Simulation summary

MgSO4 [R-3c, #167] was studied in DD-RSH-CAM, where its calculated excess of the least direct gap over the band gap by DD-RSH-CAM equals 0.00 eV.
Within DD-RSH-CAM with spin-orbit coupling, spinel MgGa2O4 [Fd-3m, #227] is found to have a calculated excess of the least direct gap over the band gap by DD-RSH-CAM of 0.00 eV.
Li6Ca3MgP2N8 [P1, #1] was studied in DD-RSH-CAM, where its calculated excess of the least direct gap over the band gap by DD-RSH-CAM equals 0.00 eV.
Within DD-RSH-CAM with spin-orbit coupling, Sr3MgCdAs2Se2 [P2/m, #10] is found to have a calculated excess of the least direct gap over the band gap by DD-RSH-CAM of 0.06 eV.
Within DD-RSH-CAM with spin-orbit coupling, rock-salt RbF [Fm-3m, #225] is found to have a calculated excess of the least direct gap over the band gap by DD-RSH-CAM of 0.18 eV.
Within DD-RSH-CAM with spin-orbit coupling, TlNbF6 [R-3, #148] is found to have a calculated excess of the least direct gap over the band gap by DD-RSH-CAM of 0.00 eV.
Within DD-RSH-CAM with spin-orbit coupling, orthorhombic InS [Pnnm] is found to have a calculated excess of the least direct gap over the band gap by DD-RSH-CAM of 0.57 eV.
Within DD-RSH-CAM, DyTm3O6 [Ibca, #73] (remark: 4f levels left out) is found to have a calculated excess of the least direct gap over the band gap by DD-RSH-CAM of 0.02 eV.
CuAlTe2 [Pmc2_1, #26] was studied in DD-RSH-CAM with spin-orbit coupling, where its calculated excess of the least direct gap over the band gap by DD-RSH-CAM equals 0.00 eV.
GeOsSe [Pmn21] was studied in DD-RSH-CAM with spin-orbit coupling, where its calculated excess of the least direct gap over the band gap by DD-RSH-CAM equals 0.30 eV.
Li5AlO4 [Pmmn, #59] was studied in DD-RSH-CAM, where its calculated excess of the least direct gap over the band gap by DD-RSH-CAM equals 0.04 eV.
AlTaO4 [C2/m, #12] was studied in DD-RSH-CAM with spin-orbit coupling, where its calculated excess of the least direct gap over the band gap by DD-RSH-CAM equals 0.33 eV.
Within DD-RSH-CAM with spin-orbit coupling, chalcopyrite MgSnAs2 [I-42d, #122] is found to have a calculated excess of the least direct gap over the band gap by DD-RSH-CAM of 0.00 eV.
LiBa2Th2ONF8 [I-4m2, #119] was studied in DD-RSH-CAM with spin-orbit coupling, where its calculated excess of the least direct gap over the band gap by DD-RSH-CAM equals 0.15 eV.
Li2Ge2O5 [Ccc2] was studied in DD-RSH-CAM with spin-orbit coupling, where its calculated excess of the least direct gap over the band gap by DD-RSH-CAM equals 0.12 eV.
Within DD-RSH-CAM with spin-orbit coupling, Li4Sr4Ga3AlN8 [P1] is found to have a calculated excess of the least direct gap over the band gap by DD-RSH-CAM of 0.00 eV.
MgZnS2 [Pna21] was studied in DD-RSH-CAM with spin-orbit coupling, where its calculated excess of the least direct gap over the band gap by DD-RSH-CAM equals 0.00 eV.
Sr3As4 [Fdd2] was studied in DD-RSH-CAM with spin-orbit coupling, where its calculated excess of the least direct gap over the band gap by DD-RSH-CAM equals 0.25 eV.
Within DD-RSH-CAM with spin-orbit coupling, Lu3AlO6 [R-3, #148] is found to have a calculated excess of the least direct gap over the band gap by DD-RSH-CAM of 0.17 eV.
ZnV2O6 [C2/m] was studied in DD-RSH-CAM with spin-orbit coupling, where its calculated excess of the least direct gap over the band gap by DD-RSH-CAM equals 0.00 eV.
BaSi5PN9 [Cm, #8] was studied in DD-RSH-CAM with spin-orbit coupling, where its calculated excess of the least direct gap over the band gap by DD-RSH-CAM equals 0.26 eV.
Within DD-RSH-CAM with spin-orbit coupling, Li2AcInSe4 [I-42m, #121] is found to have a calculated excess of the least direct gap over the band gap by DD-RSH-CAM of 0.42 eV.
OsSbS [Fdd2, #43] was studied in DD-RSH-CAM with spin-orbit coupling, where its calculated excess of the least direct gap over the band gap by DD-RSH-CAM equals 0.32 eV.
Within DD-RSH-CAM with spin-orbit coupling, InAlN2 [Pna21] is found to have a calculated excess of the least direct gap over the band gap by DD-RSH-CAM of 0.00 eV.
Within DD-RSH-CAM with spin-orbit coupling, SrLa2Cu2ZnTe3Se3 [Cm, #8] is found to have a calculated excess of the least direct gap over the band gap by DD-RSH-CAM of 0.55 eV.
La3BiO4Se3 [Amm2, #38] was studied in DD-RSH-CAM with spin-orbit coupling, where its calculated excess of the least direct gap over the band gap by DD-RSH-CAM equals 0.14 eV.
Cu3PS4 [I-42m, #121] was studied in DD-RSH-CAM with spin-orbit coupling, where its calculated excess of the least direct gap over the band gap by DD-RSH-CAM equals 0.08 eV.
Within DD-RSH-CAM with spin-orbit coupling, hexagonal CdTe is found to have a calculated excess of the least direct gap over the band gap by DD-RSH-CAM of 0.00 eV.
InAl3N4 [Pmn21] was studied in DD-RSH-CAM with spin-orbit coupling, where its calculated excess of the least direct gap over the band gap by DD-RSH-CAM equals 0.00 eV.
Within DD-RSH-CAM with spin-orbit coupling, In2GeTe6 [C2/c, #15] is found to have a calculated excess of the least direct gap over the band gap by DD-RSH-CAM of 0.06 eV.
Within DD-RSH-CAM with spin-orbit coupling, ZnGaGeAs3 [C2221] is found to have a calculated excess of the least direct gap over the band gap by DD-RSH-CAM of 0.00 eV.
Li2HgSnTe4 [I-4, #82] was studied in DD-RSH-CAM with spin-orbit coupling, where its calculated excess of the least direct gap over the band gap by DD-RSH-CAM equals 0.00 eV.